4H-SiC (P6$_3$mc, no. 186), substitutional Cr on the Si site (Cr$_{Si}$), quasi-cubic Si site, spin moment 2 μB in charge state 0 and 3 μB in charge state -1; HISS (remark: such values missed their lab check); emission FWHM at 0 K for electron capture in charge state 0 0.46 eV; emission linewidth at 0 K for hole capture by the -1 charge state 0.43 eV
baddeleyite-type HfO$_2$, substitutional F on the O site complexed with an O vacancy defect (F$_{O}$–Vac$_{O}$), O sites with 4 Hf ligands, mean bond length 2.20 Å, and 3 Hf ligands, mean bond length 2.08 Å, net spin moment 1 μB when the charge is 0 and 0 μB when it is -1; HSE06 hybrid DFT (remark: the host also self-traps holes; such values missed their lab check); emission linewidth at 0 K for hole capture by the -1 charge state 0.45 eV
β-Ga2O3 (C2/m), Ag on Ga's site, on the Ga site with 6 O neighbours at a mean 2.00 Å, net spin 2 μB at charge 0 and 1 μB at charge -1; DD-r2SCAN (remark: the host also self-traps holes; such values missed their lab check); emission linewidth at 0 K for hole capture by the -1 charge state 0.51 eV
α-GaN, interstitial W atom (W$_{i}$), μ$_{tot}$(q = +6) = 0 μB, μ$_{tot}$(q = +5) = 1 μB, q = +5 in a metastable atomic configuration; DD-r2SCAN (remark: the same atoms are lower as another defect; an unsure charge correction; such values missed their lab check); emission FWHM at 0 K for electron capture in charge state +6 0.38 eV
c-Si, lattice vacancy complexed with a lattice vacancy (Vac$_{Si}$–Vac$_{Si}$), M$_{tot}$ = 1 μ_B at q = +1, M$_{tot}$ = 0 μ_B at q = 0; DD-r2SCAN (remark: may be a broken-symmetry spin state; such values missed their lab check); emission FWHM at 0 K for electron capture in charge state +1 0.09 eV; emission linewidth at 0 K for hole capture by the 0 charge state 0.07 eV
β-Si$_3$N$_4$ (P6$_3$/m, no. 176), substitutional P on the N site (P$_{N}$), at the N site with 3 Si neighbors (average distance 1.74 Å), spin moment 1 μB in the -1 charge state and 0 μB in the -2 charge state, with the -1 charge state in a metastable structure; r2SCAN meta-GGA (remark: one charge is never the lowest (negative U); such values missed their lab check); emission FWHM at 0 K for electron capture in charge state -1 0.57 eV; emission linewidth at 0 K for hole capture by the -2 charge state 0.51 eV
low quartz (SiO$_2$), substitutional Se on the O site (Se$_{O}$), μ$_{tot}$(q = -1) = 1 μB, μ$_{tot}$(q = -2) = 0 μB, q = -1 in a metastable atomic configuration; HSE06 hybrid DFT (remark: one charge is never the lowest (negative U); such values missed their lab check); emission FWHM at 0 K for electron capture in charge state -1 0.56 eV; emission linewidth at 0 K for hole capture by the -2 charge state 0.54 eV
monoclinic ZrO$_2$ (P2$_1$/c, no. 14), substitutional W on the Zr site (W$_{Zr}$), M$_{tot}$ = 1 μ_B at q = +1, M$_{tot}$ = 2 μ_B at q = 0; DD-r2SCAN (remark: such values missed their lab check); emission FWHM at 0 K for electron capture in charge state +1 0.58 eV
zincblende SiGe, substitutional S on the Si site (S$_{Si}$), ordered alloy, total magnetic moment 0 μB for q = +2 and 1 μB for q = +1; HSE06 hybrid DFT (remark: such values missed their lab check); emission FWHM at 0 K for electron capture in charge state +2 0.07 eV; emission linewidth at 0 K for hole capture by the +1 charge state 0.07 eV
diamond-cubic Ge (Fd-3m), Mo on Ge's site, net spin 2 μB at charge 0 and 1 μB at charge -1; HSE06 hybrid DFT (remark: the spin is unsure; such values missed their lab check); emission linewidth at 0 K for hole capture by the -1 charge state 0.08 eV
CuAu-I ordered InGaAs2 (P-4m2), Ga on As's site, net spin 0 μB at charge 0 and 1 μB at charge -1; HSE06 hybrid DFT (remark: such values missed their lab check); emission linewidth at 0 K for hole capture by the -1 charge state 0.11 eV